Mg5AgIn4 (space group P4/mmm) by r2SCAN-L → calculated band gap 0.00 eV
Na4OI2 (space group I4/mmm) by HISS → calculated band gap 4.33 eV